Computed values

With GGA-PBEsol, we obtain for marcasite-type RuSb2 in Pnnm (-0.75% biaxial strain in the (100) plane) a lowest zone-centre optic mode frequency (negative when imaginary) of 87.43 1/cm. Calculations on cubic perovskite CaSnO3 in Pm-3m with CHGNet 0.3.0 (machine-learned potential) yield a lowest zone-centre optic mode frequency (negative when imaginary) of -144.0 1/cm.